First-principles data

With DFT (PBE), we obtain for monoclinic Ti4GeSi7 (C2) a minimum first-shell coordination distance d_min of Ge of 2.587 Å and a largest Ge–ligand distance in the first coordination shell of 2.815 Å.
Calculations on Ti4Hf2CN (P-3m1) with PET-OMat-S (machine-learned potential) (remark: without LO-TO splitting) yield a top zone-centre optical mode of 633 cm-1.